DFT results

a free-standing (101) film of 5 cation layers cut from tetragonal (P42/nmc) HfO2, indexed on a 3.6 × 3.6 × 5.2 Å cell, with 4 × (O replaced by 2 F) on each face per 45 Å² cell; r2SCAN+rVV10 (remark: not checked against measurements; it may have no barrier to the lower form; only metastable); magnitude of the in-plane relative cation–anion displacement in the middle of the slab: 0.078 Å; abs. OOP polar displacement, cations vs. anions, film center: 0.001 Å